Computed values

When Ge8SiC (space group Imm2) (sheared by +2.25% between the [100] and [010] axes) is calculated with PET-OMat-S (machine-learned potential), the energy relative to the unstrained structure is 1.279 meV atom⁻¹ and the shear stress τ is 0.843 GPa.